First-principles data

compound & symmetry & functional & formation energy [eV per atom] \\
\hline
AgIr(SO4)2 & C2/m & r²SCAN+rVV10 & -1.11 \\